Simulation summary

C₆Cl₆ (perchlorobenzene) (space group P2₁/c) by hybrid DFT (HSE06) => calculated band-gap energy 4.45 eV